a mean-field microkinetic model on rev-vdW-DF2 (worse than guessing on published processes) gives thermal ALD of TiSi2 on Si-terminated C49-TiSi2(021) (axes a < c < b) from Ti(N(CH3)2)2Cl2, then SiH2I2 (doses: 10 Pa for 2 s then 100 Pa for 10 s, with 5 s purges) (remark: this model missed its lab check; growth from the precursor alone may be false; the model has no sink for the precursor's carbon, so any that stays limits growth; some by-products' volatility is assumed; no growth of TiSi2, with solid Si3N4 favoured; that may be false, as this functional puts deposition too far uphill) a net Si GPC at 200 °C of 0.00 atoms/nm² and a net Ti GPC at 200 °C of 0.00 atoms/nm².